Simulation summary

We ran r²SCAN on a nitrogen–boron defect pair (N_O–B_Si) in sinoite (Si2N2O) (charge +2, C1 symmetry, local vibrational mode: the highest of 2, shared by the defect's B and N) (remark: the ground state's spin is unsure) and found that its share of the mode's kinetic energy (on the defect's B) is 0.52, its share of the mode's kinetic energy (on an N 1.38 Å from the defect's B) is 0.24, its share of the mode's kinetic energy (on the defect's N) is 0.12, its share of the mode's kinetic energy (on an N 1.28 Å from the defect's N) is 0.07 and its share of the mode's kinetic energy (on an N 1.46 Å from the defect's B) is 0.02.

We ran r²SCAN on a silicon–nitrogen defect pair (Si_Zn–N_O) in zinc oxide (ZnO) (charge +1, Cs symmetry, local vibrational mode: the 8th highest of 10, in a phonon gap) and found that its share of the mode's kinetic energy (on an O 1.69 Å from the defect's Si, the highest in share of 3 such) is 0.45, its share of the mode's kinetic energy (on an O 1.69 Å from the defect's Si, the 2nd highest in share of 3 such) is 0.18, its share of the mode's kinetic energy (on an O 1.69 Å from the defect's Si, the 3rd highest in share of 3 such) is 0.09, its share of the mode's kinetic energy (on the defect's N) is 0.06, its share of the mode's kinetic energy (on the defect's Si) is 0.05 and its share of the mode's kinetic energy (on a Zn 1.99 Å from the defect's N) is 0.02.

We ran r²SCAN on a hydrogen–hafnium defect pair (H_i–Hf_Ge) in α-quartz GeO2 (space group P3121, No. 152) (charge +1, C1 symmetry, local vibrational mode: the 3rd highest of 3, mostly of atoms other than the defect's H, in a phonon gap) (remark: may lie within the host's longitudinal optical band) and found that its share of the mode's kinetic energy (on an O 1.01 Å from the defect's H) is 0.76, its share of the mode's kinetic energy (on a nearby Ge) is 0.09 and its share of the mode's kinetic energy (on the defect's H) is 0.05.

When B on Ge's site next to interstitial O in zinc-blende SiGe (space group F-43m) (an ordered alloy, charge -1, Cs symmetry, local vibrational mode: the 6th highest of 11, mostly of atoms other than the defect's O and B) is calculated with r²SCAN, the share of the mode's kinetic energy (on a Si 1.59 Å from the defect's O) is 0.49, the share of the mode's kinetic energy (on a nearby Ge, the higher in share of 2 such) is 0.07, the share of the mode's kinetic energy (on a nearby Si, the higher in share of 2 such) is 0.07, the share of the mode's kinetic energy (on a nearby Ge, the lower in share of 2 such) is 0.04 and the share of the mode's kinetic energy (on a nearby Si, the lower in share of 2 such) is 0.02.

We ran r²SCAN on a nitrogen–gallium defect pair (N_O–Ga_Sn) in rutile SnO2 (space group P42/mnm, No. 136) (charge +4, C1 symmetry, local vibrational mode: the 2nd highest of 4 found about its light atoms, an asymmetric O-N-O stretch) and found that its share of the mode's kinetic energy (on the defect's N) is 0.66, its share of the mode's kinetic energy (on an O 1.27 Å from the defect's N) is 0.23, its share of the mode's kinetic energy (on an O 1.26 Å from the defect's N) is 0.10 and its angle of the motion from the c axis (for the defect's N) is 46 degrees.

When a vacancy–silicon defect pair (V_In–Si_Ga) in CuAu-I ordered InGaAs2 (space group P-4m2, No. 115) (In and Ga in alternate (001) planes (the real alloy is mostly random), charge 0, C1 symmetry, local vibrational mode: the 2nd highest of 3) is calculated with r²SCAN, the share of the mode's kinetic energy (on the defect's Si) is 0.82, the share of the mode's kinetic energy (on an As 2.42 Å from the defect's Si, the higher in share of 2 such) is 0.09, the share of the mode's kinetic energy (on an As 2.42 Å from the defect's Si, the lower in share of 2 such) is 0.05 and the angle of the motion from the c axis (for the defect's Si) is 38 degrees.

We ran r²SCAN on an oxygen–oxygen defect pair (O_i–O_i) in cubic Y2O3 (space group Ia-3, No. 206) (charge -2, C1 symmetry, local vibrational mode: the 4th highest of 4, mostly of atoms other than the defect's O and O) (remark: may lie within the host's longitudinal optical band) and found that its share of the mode's kinetic energy (on an O 2.65 Å from the defect's O) is 0.20, its share of the mode's kinetic energy (on an O 2.63 Å from the defect's O) is 0.18, its share of the mode's kinetic energy (on an O 2.59 Å from the defect's O) is 0.10, its share of the mode's kinetic energy (on an O 2.69 Å from the defect's O) is 0.07, its share of the mode's kinetic energy (on the defect's O nearest to Y) is 0.07 and its share of the mode's kinetic energy (on an O 2.64 Å from the defect's O) is 0.02.

When a silicon–fluorine defect pair (Si_La–F_O) in hexagonal La2O3 (space group P-3m1, No. 164) (charge 0, at a 4-fold site of O, C1 but nearly Cs symmetry, local vibrational mode: the highest of 2) is calculated with r²SCAN, the share of the mode's kinetic energy (on an O 1.73 Å from the defect's Si, the higher in share of 2 such) is 0.32, the share of the mode's kinetic energy (on an O 1.73 Å from the defect's Si, the lower in share of 2 such) is 0.29, the share of the mode's kinetic energy (on the defect's Si) is 0.28, the share of the mode's kinetic energy (on an O 1.80 Å from the defect's Si) is 0.04 and the angle of the motion from the c axis (for the defect's Si) is 26 degrees.

When a hydrogen–phosphorus defect pair (H_i–P_In) in indium phosphide (InP) (charge +1, C3v symmetry, local vibrational mode: the 5th highest of 9 found about its light atoms, mostly of atoms other than the defect's H and P, 2-fold degenerate) is calculated with r²SCAN (remark: further local modes may be missing; may lie within the host's longitudinal optical band), the share of the mode's kinetic energy (on a P 1.42 Å from the defect's H) is 0.44, the share of the mode's kinetic energy (on a nearby P, the highest in share of 4 such) is 0.04, the share of the mode's kinetic energy (on a nearby P, the 2nd highest in share of 4 such) is 0.04, the share of the mode's kinetic energy (on a nearby P, the 3rd highest in share of 4 such) is 0.04 and the share of the mode's kinetic energy (on a nearby P, the 4th highest in share of 4 such) is 0.04.

We ran r²SCAN on a vacancy–boron defect pair (V_O–B_Si) in zircon-type HfSiO4 (charge +1, Cs symmetry, local vibrational mode: the 2nd highest of 3) (remark: may lie within the host's longitudinal optical band) and found that its share of the mode's kinetic energy (on the defect's B) is 0.59, its share of the mode's kinetic energy (on an O 1.39 Å from the defect's B, the higher in share of 2 such) is 0.13, its share of the mode's kinetic energy (on an O 1.39 Å from the defect's B, the lower in share of 2 such) is 0.13 and its angle of the motion from the c axis (for the defect's B) is 90 degrees.

When O on Se's site next to P on Se's site in 2H-WSe2 (space group P63/mmc) (2H polytype, at the measured lattice, charge 0, C1 symmetry, local vibrational mode: the 7th highest of 7, mostly of atoms other than the defect's O and P, in a phonon gap) is calculated with r²SCAN, the share of the mode's kinetic energy (on a W 2.06 Å from the defect's O, the higher in share of 2 such) is 0.23, the share of the mode's kinetic energy (on a W 2.07 Å from the defect's O) is 0.19, the share of the mode's kinetic energy (on a W 2.06 Å from the defect's O, the lower in share of 2 such) is 0.19 and the share of the mode's kinetic energy (on a nearby Se) is 0.06.

When a vacancy–aluminum defect pair (V_Ga–Al_Ga) in gallium nitride (GaN) (charge -2, C1 symmetry, local vibrational mode: the highest of 5 found about its light atoms, mainly a stretch of N-Al) is calculated with r²SCAN, the share of the mode's kinetic energy (on an N 1.80 Å from the defect's Al) is 0.75 and the share of the mode's kinetic energy (on the defect's Al) is 0.18.

When a tin–beryllium defect pair (Sn_Ga–Be_Ga) in gallium arsenide (GaAs) (charge 0, Cs symmetry, local vibrational mode: the highest of 3) is calculated with r²SCAN, the share of the mode's kinetic energy (on the defect's Be) is 0.93, the share of the mode's kinetic energy (on an As 2.29 Å from the defect's Be) is 0.03 and the angle of the motion from a ⟨100⟩ direction (for the defect's Be) is 21 degrees.

When Y on Hf's site next to interstitial H in HfO2 (space group Pca21) (charge 0, C1 symmetry, local vibrational mode: the 2nd highest of 2, a bend or wag of H across its bond to O) is calculated with r²SCAN, the share of the mode's kinetic energy (on the defect's H) is 0.92 and the share of the mode's kinetic energy (on an O 0.97 Å from the defect's H) is 0.04.

We ran r²SCAN on a substitutional oxygen impurity at the phosphorus site (O_P) in gallium phosphide (GaP) (charge 0, C3v symmetry, local vibrational mode: the only one, 2-fold degenerate) (remark: may lie within the host's longitudinal optical band) and found that its share of the mode's kinetic energy (on the defect's O) is 0.77, its share of the mode's kinetic energy (on a Ga 2.01 Å from the defect's O, the highest in share of 3 such) is 0.02, its share of the mode's kinetic energy (on a Ga 2.01 Å from the defect's O, the 2nd highest in share of 3 such) is 0.02 and its share of the mode's kinetic energy (on a Ga 2.01 Å from the defect's O, the 3rd highest in share of 3 such) is 0.02.

We ran r²SCAN on Ge on Al's site next to Si on Al's site in α-Al2O3 (space group R-3c) (charge -2, C3 symmetry, local vibrational mode: the highest of 2, 2-fold degenerate) and found that its share of the mode's kinetic energy (on the defect's Si) is 0.36, its share of the mode's kinetic energy (on an O 1.63 Å from the defect's Si, the highest in share of 3 such) is 0.18, its share of the mode's kinetic energy (on an O 1.63 Å from the defect's Si, the 2nd highest in share of 3 such) is 0.18 and its share of the mode's kinetic energy (on an O 1.63 Å from the defect's Si, the 3rd highest in share of 3 such) is 0.18.